DFT results

1. RhTeCl [C2/m]: LDA (remark: doubtful: it includes the strain energy of another functional's geometry) formation energy -0.65 eV per atom
2. Cr8Ni [I4/mmm, no. 139]: PBEsol formation energy 0.10 eV per atom